Computed values

formula  symmetry  functional  formation energy [eV/atom]
tetragonal BaSnGe3  I4mm  r²SCAN  -0.25